Computed values

orthorhombic ordered AlP0.5As0.5 (Pca2_1), (100) slab, 6.8 Å film by r2SCAN -> ionization potential 5.93 eV
tetragonal ordered AlP0.25As0.5Sb0.25 (I-42m), (100) slab, 11.5 Å film by r2SCAN -> ionization potential 5.16 eV
K2MgGeS4 (C2), (100) surface, 7.1 Å film by rMS-RPBEl -> ionization potential 4.62 eV
monoclinic TiMo2S3Se3 (Cm), atomically thin sheet, 2 layers by HSE06+D3 (remark: doubtful) -> ionization potential 6.25 eV
monoclinic In2GaP2Sb (Cm), (010) slab, 8.4 Å film by r2SCAN+SOC -> ionization potential 5.13 eV
monoclinic CsLiCd3O4 (Cm), (010) slab, 7.5 Å film by LDA -> ionization potential 4.92 eV
monoclinic MgPb3S3Se (Cm), (010) slab, 4.1 Å film by PBEsol -> ionization potential 5.01 eV
orthorhombic LaTaN2O (Pbcm), (010) slab, 8.4 Å film by r2SCAN -> ionization potential 5.29 eV
MoSTe, antimony on the molybdenum site (Sb_Mo) (8-fold site) in a sheet, 1 in 12 by r2SCAN -> ionization potential 5.09 eV
trigonal In2S (indium(I) sulfide) (P31m), (10-10) slab, 5.7 Å film by LDA -> ionization potential 4.19 eV
monoclinic SbS2 (C2/m), atomically thin sheet, 1 layer by TM -> ionization potential 4.85 eV
Cs4TeHI (I4mm), (100) surface, 5.6 Å film by HSE06 -> ionization potential 3.22 eV
In3Ga2As4Sb (R3m), (11-20) surface, 4.2 Å film by HISS -> ionization potential 5.76 eV
cubic MgS2 (Pa-3), (001) slab, 9.1 Å film by LAK -> ionization potential 5.92 eV
hexagonal KZnSb (P6_3/mmc), (11-20) slab, 4.5 Å film by PBEsol -> ionization potential 3.70 eV
tetragonal Sc2MoO6 (P4_2/mnm), (001) slab, 13.9 Å film by r2SCAN -> ionization potential 4.58 eV
monoclinic ordered Hg0.6Zn0.4Se0.4Te0.6 (Cm), (010) slab, 8.7 Å film by HSE06 -> ionization potential 5.64 eV
HgTeSe2, sulfur on the selenium site (S_Se) in a sheet, 1 in 24 by HSE12 -> ionization potential 6.06 eV
trigonal Na2CdSTe (P3m1), (11-20) slab, 6.8 Å film by MS-PBEl -> ionization potential 4.83 eV
tetragonal Li2InSbSe4 (I-4m2), (100) slab, 5.6 Å film by HSE06 (remark: doubtful: this k-mesh is coarse for a metal) -> ionization potential 5.19 eV
YI3 (yttrium iodide), lanthanum on the yttrium site (La_Y) in a sheet, 1 in 8 by PBEsol -> ionization potential 6.54 eV
monoclinic Cs2BaCd2Te4 (C2/m), (010) slab, 9.4 Å film by HSE06 -> ionization potential 4.24 eV
Rb2Cd2SSe2 (C2/m), (110) surface, 4.1 Å film by AM05 -> ionization potential 4.16 eV
Ag2SnSe3, (010) slab, about 13 Å thick ({110} on the underlying cubic axes), with Te for the outermost Se by HSE06 -> ionization potential 4.96 eV
RbSnCl2I (P21/m), (110) surface, 9.2 Å film by HSE12 -> ionization potential 6.83 eV
orthorhombic Cs3VO2S2 (Imm2), (100) slab, 9.8 Å film by HISS -> ionization potential 5.39 eV
hexagonal CdSnS2 (P6_3mc), (11-20) slab, 9.9 Å film by r2SCAN -> ionization potential 5.53 eV
triclinic KBr3 (potassium tribromide) (P-1), (001) slab, 21.0 Å film by N12-SX -> ionization potential 6.80 eV
PbCdZn2Se4 (I-4), (100) surface, 15.3 Å film by HSE06 -> ionization potential 5.65 eV
orthorhombic ordered Mg0.4Cd0.6S0.2Te0.8 (Imm2), (100) slab, 9.0 Å film by HSE06 -> ionization potential 6.19 eV
InAlSbAs (P3m1), (11-20) surface, 4.3 Å film by N12 -> ionization potential 5.03 eV
Si2Se, atomically thin sheet by SCAN -> ionization potential 4.97 eV